Calculated properties

According to DFT (PBE), AsInNi₂ [#31] has a total DOS at the Fermi energy of 0.371 states/eV per atom. According to MACE-MPA-0 (machine-learned potential), B₄MoTi [#47] has a bulk modulus K of 292 GPa. At the GW (G0W0@PBE) level, Al2Se3 [R3] shows a computed Eg^dir of 2.453 eV. In the lab, Al2Se3 (wurtzite, P63mc) shows a band gap of 3.1 eV (298 K). According to DFT (PBE), AlO₆Sc₂Y [#8] (remark: doubtful) has a me* of 1.61 m_e. According to DFT (PBEsol), AlInN₂ [#115] has a computed Eg^dir of 1.108 eV. As measured, Al0.5In0.5N (alloy, wurtzite, P63mc) has an optical gap of 2.56 eV (film, sputtered on sapphire, degenerate n-type 10^20-10^21 cm-3, Burstein-Moss shifted). At the DFT (PBE) level, NbS₅Ta [#74] (at p = 1.5 GPa) shows a unit-cell edge length a of 4.816 Å, a length of lattice vector b of 9.449 Å, a c-axis length of 15.01 Å, a D_calc of 4.221 g cm⁻³, an average nearest-neighbor distance of 2.336 Å and a shortest bond length from Ta to its first coordination sphere of 2.219 Å. At the DFT (PBE) level, GeSi2 [P-3m1] shows a computed band-gap energy of 0.59 eV. According to r2SCAN+D3(BJ), SSe₅ [#1] (ε = +2% along [001], all other strain components zero) has a me* of 0.27 m_e. At the DFT (LDA) level, CaO₂Sr [#166] shows a C13 of 71.25 GPa, a C33 of 206.5 GPa, a C44 of 80.15 GPa, a νH of 0.239, a polycrystalline longitudinal elastic wave velocity vl of 6.844 km s⁻¹ and a transverse elastic wave velocity in the polycrystal of 4.006 km s⁻¹. According to DFT (LDA), Mg2Al5 [C2/m] has a D_calc of 2.500 g cm⁻³, an average nearest-neighbor distance of 2.821 Å, a unit-cell edge length a of 9.577 Å, a length of lattice vector b of 2.964 Å, a c-axis length of 8.626 Å and a conventional unit-cell parameter β of 95.37 degrees. According to revPBE, a 2D slab of BiSSbTe₂ (+0.5% in-plane biaxial strain) (remark: doubtful: the k-points may have missed a band edge, or a crossing of bands) has an ionization energy of 5.22 eV. At the revPBE+D3(BJ) level, GeN₂Zn [#156] ((101̄0) biaxial strain, ε = +2.4%) shows an average in-plane stress (tensile positive) of 6.765 GPa. At the rev-vdW-DF2 level, C₄HfNb₂V [#160] ((0001) biaxial strain, ε = +1%) shows an electronic density of states near the Fermi level (within about 0.2 eV) of 0.430 states/eV per atom, a strain energy Es of 3.942 meV per atom and an average in-plane stress (tensile positive) of 5.472 GPa. According to optB88-vdW, MgO₃Sn [#12] (remark: doubtful: it includes the strain energy of another functional's geometry) has a heat of formation of -2.30 eV/atom. At the DFT (PBEsol) level, BaO₆SrTa₂ [#38] shows a heat of formation of -2.78 eV/atom. According to GFN1-xTB (tight binding), MoS₂Se₂W [#187] ((0001) biaxial strain, ε = -3%) (remark: doubtful: it relaxed to a cell whose proportions differ from the given one's by over 8%) has a cell volume per atom of 17.2 Å3/atom. At the PET-OMat-S (machine-learned potential) level, Au₃BaGa₄ [#123] shows a cell volume per atom of 22.4 Å3/atom. According to SevenNet-l3i5 (machine-learned potential), cubic HfO2 [Fm-3m] has a bulk modulus K of 252 GPa. Experiment gives HfO2 (PbCl2 type, Pnma) a bulk modulus of 340 GPa. According to DFT (PBEsol), N₅Nb₂Ta₂Zr [#139] has a computed band-gap energy of 0.00 eV. At the rev-vdW-DF2 level, C₇Si₅ [#38] shows a computed band-gap energy of 0.00 eV. At the DFT (LDA) level, AlN₃ScY [#12] shows a computed band-gap energy of 0.30 eV. According to DFT (r2SCAN), IrLi [#187] (remark: doubtful) has a mean magnitude of the group velocity on the Fermi surface of 3.992 10⁵ m/s. According to DFT (r2SCAN), NbO₈Zr₃ [#139] has a G_VRH of 111.2 GPa, an E_VRH of 292.3 GPa, a C11 of 537.0 GPa, a C12 of 128.8 GPa, a C13 of 124.1 GPa and a C33 of 539.7 GPa. At the PBE+D3(BJ) level, Cd2I3Cl [R-3m] shows a lowest optical-branch frequency at the BZ center (negative for an imaginary mode) of 37.28 cm-1, an orientationally averaged electronic relative permittivity εr,∞ of 4.762 and a polarization-averaged long-wavelength refractive index of 2.182. According to DFT (LDA), 1T-Se₂Sn (shear strain of +1.8% between the [11̄00] and [0001] directions) (remark: without LO-TO splitting) has a highest-frequency Γ mode without LO–TO splitting of 243 cm-1. According to DFT (PBE), spinel CoGa₂O₄ (ε = +2% along [110], all other strain components zero) (remark: doubtful) has a hole effective mass mh* harmonically averaged over directions of 3.366 m_e. According to DFT (PBEsol), GeSi₃Sn₂ [#119] has a unit-cell edge length a of 4.134 Å, a c-axis length of 17.56 Å, a D_calc of 4.362 g cm⁻³, an average nearest-neighbor distance of 2.514 Å, a shortest bond length from Ge to its first coordination sphere of 2.458 Å and a maximum first-shell Ge–neighbour separation r_max of 2.458 Å. At the DFT (PBEsol) level, Al₃As₇Ga₄ [#160] (43% unlike-species pairs, R3m ordering) shows a heat of formation of -0.36 eV/atom. At the GFN1-xTB (tight binding) level, AsGa₂P [#216] shows a ΔE relative to the R3m configuration of 0.121 meV per atom. At the DFT (LDA) level, a sheet of SnS (on the lattice of SnSe) shows an average nearest-neighbor distance of 2.537 Å, a thickness d from the bottommost to the topmost atom of 2.710 Å and a mean distance d_avg of the 5 nearest atoms from the S site of 2.892 Å. At the DFT (r2SCAN) level, a 2D slab of PtS₄Sn (uniaxial strain εxx = +3%, x ∥ shortest lattice vector) (remark: doubtful) shows a hole effective mass mh* harmonically averaged over directions of 0.514 m_e. At the SevenNet-l3i5 (machine-learned potential) level, NaKH2O2 [Pm] shows a lowest optical-branch frequency at the BZ center (negative for an imaginary mode) of -64.30 cm-1.